Simulation summary

Task: estimate the r²SCAN+rVV10 result for the reaction N-H* + Hf(NEtMe)4 → N-Hf(NEtMe)3* + HNEtMe (Hf(NEtMe)4 = tetrakis(ethylmethylamido)hafnium) on amorphous Si2N2O substrate exposing 1.7 NH2, 3.4 OH and 3.4 NH sites per square nanometer (1.18 nm² cell) (remark: its edge-sharing tetrahedra may be unusually reactive; one patch of a glass that a learned potential made; the slab has a lower form).
Answer: newly formed Hf-N bond length in the product 2.23 Å

Task: estimate the r²SCAN+rVV10 result for the band of the torsion of CH3 bonded to N (mixed with the skeletal bend at Si bonded to two C, N and O; the higher in wavenumber of 2 such; one mode per cell) at the reacting site after the step O-H* + SiMe2(NMe2)2 → O-SiMe2(NMe2)* + HNMe2 on hydroxylated monoclinic HfO2(-111), with 2.3 terminal OH and 2.3 bridging OH per nm² (1.3 nm² cell) (remark: not checked against measurements; the product may have lower forms).
Answer: infrared intensity I_⊥ (per cell, field perpendicular to the surface plane) 0.1 km/mol

Task: estimate the HSE06 on r²SCAN geometries result for a Zn atom (bonded to 4 O and 1 H; to 4 O without the defect; 1.94 Å from the defect) at interstitial H (charge -1; as H on metal; nearest metals Zn at 1.5 Å, Zn at 1.9 Å, Zn at 2.3 Å, In at 2.7 Å and Zn at 3.3 Å) in a-InGaZnO (In:Ga:Zn = 2:1:2) (remark: such values missed their lab check; a learned potential made the glass; usually not the lowest form at this charge; includes a lasting rearrangement of the glass).
Answer: ⁶⁷Zn NMR quadrupolar coupling parameter C_Q -19.0 MHz

Task: estimate the LC-ωPBE-D3(BJ)/SMD//B3LYP-D4 result for the rupture of the Si–N bond of Si(OH)3-NH2 (a molecular model of silicon nitride) by the OH⁻ anion together with the N(CH3)4⁺ cation in water (3 further explicit waters, etchant at 1 mol/L, its parts already together, associative path) (remark: this method missed its lab check; in ωB97M-V/SMD it lies below a neighboring minimum, so is no barrier from that side).
Answer: ΔG(separated reactants → H-transfer TS3) at 25 °C -2.4 kJ mol⁻¹ and G(TS4) − G(separated reactants) for Si-N cleavage at 25 °C -4.9 kJ mol⁻¹

Q: What does rev-vdW-DF2 give for CO2 adsorbed on Ir(111) precovered with 3.9 C per nm² (1.03 nm² cell) (remark: the search may have missed a lower arrangement of the layer)?
A: The intramolecular O–C bond length of the adsorbed species is 1.17 Å.

Task: estimate the hybrid DFT (HSE06) result for the Mg_Si–H_i pair in 4H-SiC (4H polytype, charge +1, spin 1, on the quasi-cubic site of Si, about Cs symmetry, nucleus: C with 3 Si at 1.85 to 1.87 Å and 1 Mg at 2.13 Å, with the most spin, mean of 2 alike).
Answer: isotropic ¹³C hyperfine coupling constant 18.5 MHz, ¹³C anisotropic hyperfine parameter b (A∥ = a + 2b) 20.6 MHz, local spin population from Voronoi analysis 0.436 electrons, s-orbital spin population in the atom's PAW sphere 0.013 electrons and p-orbital spin population in the atom's PAW sphere 0.236 electrons

Task: estimate the ωB97M-V//r²SCAN+rVV10 with a CCSD(T) cluster correction result for the reaction H* + H* → H2(g) (recombinative desorption) at the two atoms of one dimer (Ge-H and Ge-H) on H-covered Si(001)-2×1, with its top layer of Ge (2.36 nm² cell) (remark: r2SCAN+rVV10 missed its lab check on barriers).
Answer: activation energy E_a 2.55 eV and activation energy of the reverse reaction starting from the adsorbed products 1.02 eV

Q: What does LC-ωPBE-D3(BJ)/SMD//B3LYP-D4 give for the reaction SiF3-OSi(OH)3 + HF + HCl (aq, Si-O cleavage, SiO2 cluster model) (3 further explicit waters, etchant at 1 mol/L, its parts already together, associative path) (remark: this method missed its lab check; in ωB97M-V/SMD it lies below a neighboring minimum, so is no barrier from that side)?
A: The ΔG(separated reactants → H-transfer TS3) at 25 °C is 17.2 kJ mol⁻¹.

Q: What does DFT (r2SCAN) give for one N atom replacing one O atom in a-In2O3 (at an O site originally bonded to In at 2.12 Å, In at 2.15 Å, In at 2.17 Å, In at 2.47 Å, Fermi level at the conduction band minimum, against ½N2 and ½O2) (remark: a learned potential made the glass; not checked against measurements, and a related check on crystals missed; one site in one model)?
A: The E_f (q = -1) is 4.43 eV.

Task: estimate the r²SCAN+rVV10//rev-vdW-DF2 result for the reaction SiOC(CH3)(CHC(CH3)(O))* → acac* + Si* on Si-terminated IrSi(011) (axes b < a < c) (acac: acetylacetonate) (remark: the same calculation in rev-vdW-DF2 missed its lab check).
Answer: activation energy (E_a) relative to the adsorbed reactant state 1.25 eV

Task: estimate the HISS result for interstitial H in amorphous In-Ga-Zn oxide (In:Ga:Zn = 10:1:1) (177-atom sample no. 5) (remark: a learned potential made the glass; not checked against measurements).
Answer: +1/-1 charge-state transition level measured downward from the CBM (each charge at its preferred site, non-hydride configurations excluded at -1) -1.05 eV and E_C − ε(+1/-1) with each charge state at its lowest-energy site -0.79 eV

Task: estimate the harmonic transition-state theory on rev-vdW-DF2 result for the reaction Al(C2H5)* + H* → Al* + C2H6* on Al/Ni-terminated NiAl(110) (remark: this method missed its lab check on barriers).
Answer: log₁₀(k_1/s⁻¹), forward step, per site with θ = 1 for each adsorbed reactant, T = 200 °C -5.0, log₁₀(k_1/s⁻¹), forward step, per site with θ = 1 for each adsorbed reactant, T = 300 °C -1.9, log₁₀(k_1/s⁻¹), forward step, per site with θ = 1 for each adsorbed reactant, T = 400 °C 0.3 and log10 of the reverse rate constant in s⁻¹ at 300 °C, per site at unit coverages 2.7

Task: estimate the DFT (r2SCAN) result for interstitial H next to interstitial H in α-SnO in P4/nmm (charge +2).
Answer: q_Bader(O) for one atom 2.9 Å from the defect center -1.31 e, q_Bader(Sn) for one atom 3.0 Å from the defect center 1.26 e, q_Bader(O) for one atom 3.1 Å from the defect center -1.31 e, q_Bader(O) for one atom 3.4 Å from the defect center -1.31 e, q_Bader(O) for one atom 3.6 Å from the defect center -1.31 e and q_Bader(Sn) for one atom 4.0 Å from the defect center 1.35 e

Task: estimate the hybrid DFT (HSE06) result for V_O defect in amorphous In-Ga-Zn oxide, In/Ga/Zn = 2/3/1 (mean over samples) (remark: a learned potential made the glass; not checked against measurements; the RPA puts such levels lower in energy).
Answer: E_C − ε(+2/0) with each charge state at its lowest-energy site -0.16 eV

Q: What does TASK on r²SCAN geometries give for β-phase Ga2O3 (C2/m) at a doping level of 1.6×10²¹ cm⁻³ (Si substituting for 4.17% of the Ga atoms) (periodic array of neutral dopants, site beside 4 O, at the undoped r2SCAN lattice, site symmetry m, no spin-orbit coupling) (remark: the same calculation in HSE06 missed its lab check)?
A: The theoretical energy gap change due to doping, between the band edges of host character is -0.042 eV.

Task: estimate the B2GP-PLYP-D3(BJ)//ωB97X-D3(BJ) result for gaseous MoCl2(NMe2)⁺ (triplet, cation of: dichloro(dimethylamido)molybdenum) (remark: the singlet is spin-contaminated, so the true gap is probably about twice this; spin-contaminated).
Answer: E_el(S = 0) − E_el(S = 1) 0.12 eV

Q: What does r²SCAN with semicore states give for an O atom (bonded to 3 Ga at 1.84 to 1.92 Å) in amorphous GaZnO_x (Ga/Zn = 5/1) (defect-free, quenched sample 1) (remark: such values missed their lab check; a learned potential made the glass)?
A: The ¹⁷O C_Q is 4.84 MHz.

Task: estimate the r²SCAN+rVV10 result for aluminum-doped monoclinic Hf0.5Zr0.5O2, S.G. P21/c, 6.25% cation-site doping, O-site vacancies 1.56% compensating and 1.56% uncompensated (stress-free, one quasi-random Hf15Zr15Al2O62 cell).
Answer: mean Bader charge on Al atoms 2.59 e, mean Bader charge on Hf atoms 2.72 e, mean Bader charge on Zr atoms 2.60 e and mean Bader charge on O atoms -1.37 e

Task: estimate the rev-vdW-DF2 result for CH3CH2C(ads) → CH3CHC(ads) + H(ads) on the Ru(0001) surface (remark: this method missed its lab check).
Answer: activation energy (E_a) relative to the adsorbed reactant state 0.36 eV

Q: What does PBE0-D3(BJ)//ωB97X-D3(BJ) give for dissociative electron attachment to gas-phase SiClBrI2 yielding I⁻ and SiClBrI (remark: not checked against measurements)?
A: The 0 K thermochemical threshold energy is -0.06 eV.

Task: estimate the RPBE ΔSCF on r²SCAN+rVV10 geometries result for a surface W atom (bonded to 10 W, and to O of the adsorbate; level with the adsorbate-free surface's top heavy atom) beside the adsorbed product of the step MoO2Cl2 → MoO2Cl* + Cl* on bare W(110) (coverage 0.88 per nm²) (remark: its lab check passed, but had no case like this; the product may have lower forms).
Answer: W 4f7/2 binding energy (referenced to the Fermi level, calibrated to one measured line) 31.21 eV and W 4f7/2 core-level shift with respect to the substrate line -0.18 eV

Task: estimate the DLPNO-CCSD(T)/CBS//B3LYP-D4 plus ωB97M-V/SMD solvation result for acid hydrolysis of the Si–O bond in the low-k organosilicate cluster model Si(CH3)3-OSiH3 by aqueous H3O⁺ (3 further explicit waters, etchant at 1 mol/L, an alternative to the lowest path found, associative path) (remark: this method missed its lab check; probably too high, as the hydronium must stay beside the bond).
Answer: maximum Gibbs energy rise from the reactants or any minimum to a later transition state at 25 °C 105.9 kJ mol⁻¹

Task: estimate the a mean-field microkinetic model on r²SCAN+rVV10//rev-vdW-DF2 (worse than guessing on published processes) result for thermal ALD of MoSi2 on Si-terminated tetragonal MoSi2(112) from Mo(N(CH3)2)4, then SiH4 (doses: 10 Pa for 2 s then 100 Pa for 10 s, with 5 s purges) (remark: this model missed its lab check; growth from the precursor alone may be false; the model has no sink for the precursor's carbon, so any that stays limits growth; self-limited growth).
Answer: net growth per cycle of molybdenum at a deposition temperature of 200 °C 1.2 atoms/nm² and net growth per cycle of silicon at a deposition temperature of 200 °C 2.5 atoms/nm²

Q: What does PBEsol on HSE06 geometries give for a Cl_N center in AlN (charge -1, spin 1/2, about Cs symmetry, nucleus: Cl with 4 Al at 2.10 to 2.36 Å, part of the defect, 2.31 Å from the atom with the most spin) (remark: the isotropic part lacks core polarization; in a test radical the isotropic part was over 25% off the all-electron value)?
A: The isotropic part of the ³⁵Cl hyperfine interaction is -2.14 MHz and the b(³⁵Cl) (with A∥ = a + 2b) is 6.07 MHz.